First-principles data

Q: What does DFT-r2SCAN give for Ta3Fe in Fm-3m (remark: doubtful)?
A: The mixing energy relative to Ta and Fe in the Im-3m structure is 150.4 meV/atom.